Compound	System	Method	Remark	Log10 of the uptake rate on W(110) over that on fluorinated Si3N4 (150 °C)	Log10 of the uptake rate on W(110) over that on fluorinated Si3N4 (250 °C)	Log10 of the uptake rate on W(110) over that on fluorinated Si3N4 (350 °C)
bare W(110) versus amorphous Si3N4 with 4.3 F and 4.3 NH per nm²	initial uptake of tetrakis(dimethylamido)hafnium after the inhibitor aniline (100 Pa; a layer with a one-molecule gap in each cell wherever it stays), p_precursor = 10 Pa	transition-state theory on r2SCAN+rVV10 (no better than guessing on published processes)	this method missed its lab check on sticking probabilities; first steps on ideal surfaces, not a film's selectivity; one patch of a glass that a learned potential made; the slab has a lower form; this approach missed its lab check on selectivity; uptake on W(110) may be too high	0.7	2.4	3.6